Simulation summary

With r2SCAN, we obtain for In<sub>4</sub>CuO<sub>7</sub> (space group C2/m) (at 8 GPa) a calculated E<sub>gap</sub> of 0.0 eV.

With LAK, we obtain for ZnTa2O6 (space group C2) a calculated minimum direct band gap of 4.682 eV. Measurements on ZnTa2O6 (Pbcn) find a band gap of 4.36 eV.

With optB88-vdW, we obtain for ordered InAs<sub>0.375</sub>Sb<sub>0.625</sub> (space group C222) (with the lattice vectors of In<sub>8</sub>P<sub>3</sub>Sb<sub>5</sub>) a D(E) averaged from about 0.4 eV below to about 0.4 eV above E<sub>F</sub> of 0.406 states/eV per atom.

With PBEsol, we obtain for ordered PbHf<sub>0.5</sub>Zr<sub>0.5</sub>O<sub>3</sub> (space group P4/mmm) (with the lattice vectors of Pb<sub>2</sub>HfTiO<sub>6</sub>) a calculated minimum direct band gap of 2.294 eV.

Calculations on ordered Hf<sub>0.5</sub>Ti<sub>2.5</sub>Fe<sub>2</sub>Cu (space group I4/mmm) with TM yield a D(E) averaged from about 0.4 eV below to about 0.4 eV above E<sub>F</sub> of 0.739 states/eV per atom.

With PBEsol, we obtain for CuSbAs (space group P2<sub>1</sub>3) (at 1 GPa) a mean atomic volume of 19 A^3/atom.

With PBEsol+D3(BJ), we obtain for HgCdZnSe<sub>3</sub> (space group Imm2) a mean atomic volume of 26 A^3/atom.

With r2SCAN, we obtain for Co2AlSi2 (space group P-3m1) (-3% biaxial strain in the (0001) plane, other dimensions held) a D(E) averaged from about 0.2 eV below to about 0.2 eV above E<sub>F</sub> of 0.252 states/eV per atom, a strain energy of 33.41 meV per atom and a mean in-plane stress σ<sub>∥</sub> (positive = tensile) of -15.80 GPa.

With WC, we obtain for YTaO4 (space group P-4m2) (remark: doubtful) an electron effective mass m* of 0.67 m0.

Calculations on Ag<sub>2</sub>SnSe<sub>3</sub> (space group Cmc2<sub>1</sub>) with r2SCAN yield a mean atomic volume of 28 A^3/atom.

With rVV10, we obtain for PCl<sub>5</sub> (space group P2<sub>1</sub>/c) a wavenumber of the lowest-lying optical phonon at the Brillouin zone centre (negative if imaginary) of 13.39 cm⁻¹.

With LDA, we obtain for WCl<sub>3</sub> (space group Pm-3m) (remark: doubtful: a missing or small moment may come from starting with too little spin, or none) a D(E) averaged from about 0.2 eV below to about 0.2 eV above E<sub>F</sub> of 0.983 states/eV per atom and a mean Fermi velocity ⟨v<sub>F</sub>⟩ of 4.649 10⁵ m/s.